Computed values

Crystal, Symmetry, System, Method, Remark, Result
amorphous ternary oxide containing indium and gallium in a mole ratio of 1 to 2, -, "O atom (bonded to 2 In and 2 Ga; 3.30 Å from the defect) at an O vacancy holding one H (charge +1; as H on metal; the missing O was bonded to 2 In and 1 Ga; nearest metals Ga at 1.9 Å, In at 2.2 Å, In at 2.4 Å, Ga at 3.0 Å and Ga at 3.4 Å)", HSE06 on r²SCAN geometries, such values missed their lab check; a learned potential made the glass, NQCC C_Q for ¹⁷O 2.40 MHz
zinc-blende gallium monophosphide, "F4̄3m, cubic", "diffusion of gallium-site aluminum via gallium vacancies, path: the lowest for long-range travel, charge -3", r2SCAN, not checked against measurements, migration barrier 2.08 eV
In-site-doped InAs (F-43m) with 6.6×10²⁰ Cd atoms per cm³ (3.7% of that sublattice), -, "non-SOC calculation, ordered array of charge-neutral dopants, undoped r2SCAN+rVV10 cell parameters", r2SCAN, the same calculation in HSE06 missed its lab check, calculated ΔEg on doping (host-like band edges) -0.012 eV
P substituting for Si at the coincidence interface of tetragonal WSi₂(110) with Ti-terminated TiN(111), -, "one solute atom per 0.71 nm², with TiN strained 1.2% and 0.4% to fit a 4:9 surface-cell match at 0.2° rotation", PBEsol, "the same calculation in r2SCAN missed its lab check; an idealized interface, with no sites tried inside the TiN; the conductor would break within itself first", "change in ideal work of separation per segregant atom, Rice-Wang thermodynamic model, segregant on the TiN fracture surface (negative if embrittling) -0.13 eV"
GaAs, F-43m, "Cu on Ga's site at the Ga core of the 30° Shockley partial, Burgers vector 1/6⟨112⟩, line along ⟨110⟩, glide plane (111), core structure: glide set, with its core atoms paired along the line, one defect per 16.0 Å of line", dielectric-dependent r²SCAN hybrid on r²SCAN geometries, the same calculation in r2SCAN missed its lab check in Si, "Eb to the dislocation (Eb > 0 attractive), EF at midgap, q_core = 0, q_bulk = -2 0.80 eV"
HfSi (hafnium monosilicide), "Pnma, orthorhombic", "(100)-oriented surface, outer planes as cut: Si/Hf/Hf/Si at depths of 0.0/0.9/1.9/2.8 Å, axes: 6.9 × 3.8 × 5.2 Å", r²SCAN+rVV10//rev-vdW-DF2, not checked against measurements, work function φ 4.96 eV
amorphous InGaZnO₄ with a low mass density of 4.75 g cm⁻³, -, "Ga atom (bonded to 4 O; 3.81 Å from the defect) at interstitial H (charge -1; as H on metal; nearest metals Ga at 1.6 Å, In at 2.9 Å, Zn at 2.9 Å, In at 3.1 Å and Zn at 3.1 Å)", r2SCAN, "not checked against measurements; a learned potential made the glass; the structure isn't a minimum in HSE06; usually not the lowest form at this charge; includes a lasting rearrangement of the glass; without the cell's charged background, about 0.2 eV higher per unit of positive charge; with the core hole its sign may differ", initial-state Ga 1s core-level binding energy shift relative to the Ga average in the defect-free film -0.22 eV; initial-state Ga 1s core-level shift (CLS) from the same atom's binding energy in the pristine structure -0.22 eV
interstitial H in amorphous Ga-Zn oxide (Ga:Zn = 5:1), -, mean over sites, HISS + transition-state theory with r²SCAN prefactors, a learned potential made the glass; not checked against measurements, "log10 rate constant (s⁻¹) at 100 °C for transfer of H from metal to oxygen forming OH, lowest-barrier path, charge state -1 -5.5; log10 rate constant (s⁻¹) at 250 °C for transfer of H from metal to oxygen forming OH, lowest-barrier path, charge state -1 -0.2; log10 rate constant (s⁻¹) at 400 °C for transfer of H from metal to oxygen forming OH, lowest-barrier path, charge state -1 2.9"
Rh (elemental rhodium), "Fm3̄m, cubic", "phosphorus atoms randomly occupying rhodium lattice sites, N_defects/N_sites = 12.0/100, static ions, directional average", r²SCAN + Kubo-Greenwood on PBEsol geometries, not checked against measurements; many defects may have changed form on relaxing, residual (zero-temperature) resistivity 54.8 micro-ohm cm; ratio of residual resistivity ρ0 to defect content 4.6 μΩ cm per % of sites
atomic H on the Si-terminated C54-TiSi2(111) surface, -, "axes a < b < c, 1.5 H atoms/nm², most stable site", rev-vdW-DF2, the clean surface is partly reconstructed, height h of H above the top atoms of the bare surface 0.55 Å; H–Si NN distance 1.64 Å; H–Ti NN distance 1.93 Å; net charge on hydrogen (Bader partitioning) -0.58 e
a-InGaZnO (In:Ga:Zn = 1:3:6), -, "Zn atom (bonded to 5 O; to 4 O without the defect; 3.76 Å from the defect) at interstitial H (charge -1; as H on metal; nearest metals Ga at 1.6 Å, Zn at 1.9 Å, Zn at 2.6 Å, Ga at 2.7 Å and Ga at 3.1 Å)", LAK on r²SCAN geometries, such values missed their lab check; a learned potential made the glass; usually not the lowest form at this charge, ⁶⁷Zn quadrupolar coupling constant C_Q 24.0 MHz
Ni(cyclo[CCHCHCHCH]) adsorbed on Ni/Si-terminated NiSi(010) (axes b < a < c), -, -, optB88-vdW//rev-vdW-DF2, the same calculation in rev-vdW-DF2 missed its lab check, "formation energy relative to Ni(s), CH₄(g) and H₂(g) 4.70 eV"
α-cristobalite SiO₂(101) with 4.9 Q³ silanols/nm², -, "N atom (in C9H22N3, which has no bond to the surface; bonded to H and 2 C) of reacted N,N'-diisopropyl-N'',N''-dimethylguanidine (turned into C9H22N3 (with H from the slab, with no bond to the surface)), surface coverage 0.61 nm⁻²", HSE06 ΔSCF on r²SCAN+rVV10 geometries, not checked against measurements; other products may be lower, core-level N 1s binding-energy shift (relative to N bonded to H and 2 C in gaseous Hguan) 1.33 eV
reaction MoF* → Mo* + F* on Mo(321) precovered with 5.4 F per nm², -, in-plane cell area 1.11 nm², rev-vdW-DF2, this method missed its lab check on clean surfaces' barriers, difference in gas-referenced transition-state energy between the covered and clean surfaces (covered − clean) 0.97 eV
t-phase ZrO₂ (space group P42/nmc) with 6.25 cation% Ge, -, "epitaxially strained to the (111) plane of the polar phase at -1% biaxial strain, in its own lowest-energy orientation, single Zr₃₀Ge₂O₆₄ SQS", LDA, not checked against measurements, orientationally averaged ε∞ 5.52
"freestanding HfO₂ membrane with (100) faces and 6 cation layers, derived from the antipolar orthorhombic Pbca polymorph", -, "bare surfaces, 1 × 2 lateral supercell, indices for lattice parameters 10.0, 5.2 and 5.0 Å", r²SCAN+rVV10, not checked against measurements, surface energy per unit area (mean of both faces) 2.37 J/m²; energy measured from that of the bulk P21/c monoclinic structure 671.8 meV per cation; parent-crystal ΔE vs. bulk monoclinic (P21/c) 24.0 meV per cation; absolute vacuum-level difference between the two surfaces 0.01 eV
RhAl (rhodium aluminide), "Pm3̄m, cubic", "free-standing (110) nanofilm (thickness 0.63 nm), 3 atomic layers thick, top surface covered by an ordered fluorine overlayer at 8 atoms nm⁻², T = 300 K, current ∥ [11̄0]", RPBE on rescaled r²SCAN geometries, not checked against measurements, conductance per unit width in the ballistic limit (Fermi energy shifted by -0.2 eV) 3.40 G₀/nm; conductance per unit width in the ballistic limit (Fermi energy shifted by -0.1 eV) 2.97 G₀/nm; conductance per unit width in the ballistic limit (Fermi energy shifted by +0.1 eV) 2.98 G₀/nm; conductance per unit width in the ballistic limit (Fermi energy shifted by +0.2 eV) 2.81 G₀/nm
the gas-phase reaction AlH2(NEtMe) → AlH + HNEtMe, -, -, PBE0-D3(BJ), not checked against measurements, ΔrH(298 K) 210.7 kJ mol⁻¹; reaction entropy at a temperature of 298 K and a pressure of 1 bar 142 J/(mol K)
gaseous W(NMe2)⁻, -, anion of: (dimethylamido)tungsten, ωB97M-V//ωB97X-D3(BJ), -, lowest-energy spin multiplicity 5
"Pca2₁ ZrO₂ with 3.12% Be on cation sites, compensated by vacancies on 1.56% of O sites", -, "(111) film, 0% biaxial strain, Zr₃₁BeO₆₃ SQS cell, single domain, axis 1 = long axis, axis 3 ∥ P (fluorite reference)", r²SCAN+rVV10, not checked against measurements, elastic tensor component C44 82 GPa; elastic tensor component C55 78 GPa; elastic tensor component C66 114 GPa
Co(CH₃CH(CH₂)NC(CH₃)NCH(CH₃)CH₃) on the Co/Si-terminated CoSi(100) surface, -, -, rev-vdW-DF2, -, total net Bader charge summed over the adsorbate atoms -0.91 e; adsorption-induced work function change at a coverage of one adsorbate per 1.56 nm² -0.84 eV; ω_max of the adsorbate (harmonic) 3036 cm-1
the gas-phase reaction Zn(dmamp)2 → Zn(dmamp) + dmamp, -, dmamp: 1-dimethylamino-2-methyl-2-propoxo, r²SCAN-D4//PBE0-D3(BJ), not checked against measurements, bond dissociation energy at 298 K (as an enthalpy) 376.5 kJ mol⁻¹
polar orthorhombic (Pca21) Hf₀.₅Zr₀.₅O₂ with Ti on 12.5% of the cation sites, -, "σ = 0, Hf₁₄Zr₁₄Ti₄O₆₄ SQS (one configuration), homogeneous P reversal through Pbcm, O anions traversing the metal planes", LDA, not checked against measurements, ferroelectric switching barrier 115.9 meV per formula unit; end-point energy difference of the switching path (final minus initial) at fixed dopant arrangement 0.3 meV per formula unit; switched charge density along c divided by two (Ps) 67.3 μC/cm²
Si-Si cleavage by OH⁻(aq) in SiGe modeled as the Si(GeH₃)(SiH₃)(OH)-SiH₃ cluster, -, "3 additional explicit H₂O, etchant at 1 mol L⁻¹, associative reaction path", ωB97M-V/SMD//B3LYP-D4, this method missed its lab check, "Gibbs free energy of the reactant complex relative to the separated reactants at 25 °C -14.0 kJ mol⁻¹; Gibbs free energy of the first transition state (Si-O bond formation) relative to the separated reactants at 25 °C 40.1 kJ mol⁻¹; Gibbs free energy of the first intermediate (adduct) relative to the separated reactants at 25 °C 0.9 kJ mol⁻¹; Gibbs free energy ΔG at 25 °C of the second transition state, in which the Si–Si bond breaks, referenced to infinitely separated reactants 29.1 kJ mol⁻¹; G(INT2) − G(separated reactants) at 25 °C (bond broken, new group on the center) 2.4 kJ mol⁻¹; Gibbs free energy of TS3 (H transfer) relative to the separated reactants at 25 °C 3.7 kJ mol⁻¹"